Calculated properties

compound; functional; remark; result
TiGa3/ZnO(000-1) interface; DFT (r2SCAN); -; interface energy -1.39 J/m²
Fm-3m HoTe(100) on Cmcm CaTi2O4(001); r²SCAN+rVV10; -; "work of separation 1.17 J/m²; shortest distance across 2.15 Å; contact potential 0.54 eV"
orthorhombic Ru4Si3(001)/cubic Ir(110) junction; r²SCAN+rVV10; -; "work of separation 6.08 J/m²; shortest distance across 2.47 Å; contact potential -0.36 eV"
Au(111)/BaWO4(001) (scheelite type) stack; r²SCAN+rVV10; this method failed a lab check: a work of adhesion's change between two substrates; "work of separation 0.49 J/m²; work of adhesion (at most twice the metal's surface energy) 0.49 J/m²; contact angle 127 degrees"
TiSi on Si(001), with segregated Hf; DFT (r2SCAN); -; interface energy 1.22 J/m²
rhombohedral LaAlO3(10-14)/orthorhombic LaFeO3(100) junction; r²SCAN+rVV10; -; "work of separation 3.35 J/m²; shortest distance across 1.89 Å; interface dipole -0.17 eV"
tetragonal Cu2HgGeS4(001) grown on cubic MgAl2O4(100); r²SCAN+rVV10 with HSE06 band edges; -; "valence offset (film less substrate) 3.11 eV; conduction offset (film less substrate) -3.08 eV"
TiSi2(111) (Fddd)/TaN(10-11) (P-62m) junction; r²SCAN+rVV10; -; "work of separation 2.55 J/m²; shortest distance across 1.80 Å; contact potential 0.49 eV"
orthorhombic TiP2S6(110)/cubic CaO(100) junction; r²SCAN+rVV10; -; "work of separation 0.27 J/m²; shortest distance across 2.98 Å; interface dipole 1.13 eV"
AlAs0.75P0.25/GaAs0.75P0.25 interface grown on GaAs(110); HSE06 + spin-orbit coupling; -; "electron barrier from the first layer into the second 0.073 eV; hole barrier from the first layer into the second -0.587 eV; calculated first layer's gap 1.982 eV; calculated second layer's gap 1.468 eV"
Ti2AlN/Cd2SeTe(001) interface; r²SCAN with HSE06 band edges; "this method failed a lab check: a barrier's change between two contacts on one III–V crystal; this method failed a lab check: a barrier's change between two nitrides or other such compounds on Si or Ge"; "electron barrier -0.24 eV; hole barrier 1.34 eV"
B1 ErAs(100)/hexagonal NbB2(10-11) junction; r²SCAN+rVV10; -; "work of separation 1.53 J/m²; shortest distance across 2.18 Å; contact potential -0.33 eV"
NiRe on amorphous HfSiO4; DFT (r2SCAN); "a learned potential made the glass; this method failed a lab check: effective work function on HfO₂"; effective work function 4.482 eV
TiCu/GaP(001) interface; DFT (r2SCAN); -; interface energy -0.27 J/m²
orthorhombic CaTiO3(100)/cubic PbSe(110) junction; r²SCAN+rVV10; -; "work of separation 0.51 J/m²; shortest distance across 2.52 Å; interface dipole -0.18 eV"
single-layer GaS supported on TaN(110); r²SCAN+rVV10 with HSE06 band edges; "the sheet didn't stay whole; this method failed a lab check: a barrier's change between two contacts, against spectra"; "electron barrier 1.071 eV; hole barrier 2.203 eV"